{"compound": "TlKAsSe₃", "space_group": "Pmmn", "method": "r2SCAN+rVV10", "permittivity at 633 nm (ε1)": 6.7, "permittivity at 633 nm (ε2)": 2.2}
{"compound": "Mg₂Ca₃", "space_group": "Fdd2", "method": "DFT (r2SCAN)", "permittivity at 633 nm (ε1)": -11, "permittivity at 633 nm (ε2)": 4.6}
{"compound": "CoHf₆Si₂", "space_group": "P6̄2m", "method": "DFT (r2SCAN)", "permittivity at 633 nm (ε1)": 1.1, "permittivity at 633 nm (ε2)": 21}
{"compound": "Ir₅WTa₄", "space_group": "P4/mmm", "method": "DFT (r2SCAN)", "permittivity at 633 nm (ε1)": 13, "permittivity at 633 nm (ε2)": 17}
{"compound": "BaMg4Si3", "space_group": "P4/mmm", "method": "DFT (r2SCAN)", "permittivity at 633 nm (ε1)": 22, "permittivity at 633 nm (ε2)": 16}
{"compound": "InSr₃Li₂", "space_group": "P3̄m1", "method": "DFT (r2SCAN)", "permittivity at 633 nm (ε1)": -1.4, "permittivity at 633 nm (ε2)": 8.2}
{"compound": "Ag₃IrLa₄", "space_group": "P4/mmm", "method": "DFT (r2SCAN)", "permittivity at 633 nm (ε1)": 1.7, "permittivity at 633 nm (ε2)": 12}
{"compound": "Ga₂ZnCa₃", "space_group": "P4/mmm", "method": "DFT (r2SCAN)", "permittivity at 633 nm (ε1)": -8.4, "permittivity at 633 nm (ε2)": 9.1}
{"compound": "gamma′-Fe₄N", "method": "DFT (r2SCAN)", "permittivity at 633 nm (ε1)": 2.0, "permittivity at 633 nm (ε2)": 19}
{"compound": "SnRhTi", "space_group": "P6₃/mmc", "method": "DFT (r2SCAN)", "permittivity at 633 nm (ε1)": -0.97, "permittivity at 633 nm (ε2)": 17}
{"compound": "Al₁₆Pd₃Y₄", "space_group": "P4/mmm", "method": "DFT (r2SCAN)", "permittivity at 633 nm (ε1)": 4.0, "permittivity at 633 nm (ε2)": 27}
{"compound": "AuAg₃Ca₄", "space_group": "Pmm2", "method": "DFT (r2SCAN)", "permittivity at 633 nm (ε1)": -8.9, "permittivity at 633 nm (ε2)": 10}
{"compound": "SrPd2In", "space_group": "R-3m", "method": "DFT (r2SCAN)", "permittivity at 633 nm (ε1)": -3.3, "permittivity at 633 nm (ε2)": 6.6}
{"compound": "VB₃", "space_group": "Amm2", "method": "DFT (r2SCAN)", "permittivity at 633 nm (ε1)": -0.96, "permittivity at 633 nm (ε2)": 18}
{"compound": "AgSr", "space_group": "Pnma", "method": "DFT (r2SCAN)", "permittivity at 633 nm (ε1)": -8.7, "permittivity at 633 nm (ε2)": 9.1}
{"compound": "Sr3InO", "space_group": "P63/mmc", "method": "r2SCAN+rVV10", "permittivity at 633 nm (ε1)": 0.82, "permittivity at 633 nm (ε2)": 18}